| Formula | System | Theory | Remark | Result |
|---|---|---|---|---|
| gas-phase reaction Co(acac)(CO)2 → Co(acac)(CO) + CO | acac: acetylacetonato | ωB97M(2)//PBE0-D3(BJ) | this method missed its lab check; a ground state's spin is unsure | enthalpy of bond dissociation at 298 K 106.4 kJ mol⁻¹ |
| Zr-O bond breaking by F⁻(aq) in ZrO$_2$ modeled as a Zr(OH)$_3$-OZr(OH)$_3$ cluster | 3 further explicit waters, etchant at 1 mol/L, a path on which the metal first binds the new group | r2SCAN-D4/SMD//B3LYP-D4 | this method missed its lab check; the change with temperature is unreliable; the metal has fewer neighbors than in many solids, so may react far more easily than its film; the metal may hold too few waters; ωB97M-V's barriers on metals are below measured ones; forms with a further bridge, which can be much lower, were left out | log10 of the Eyring rate constant per bond (s⁻¹) at 80 °C and 1 M etchant 5.3 |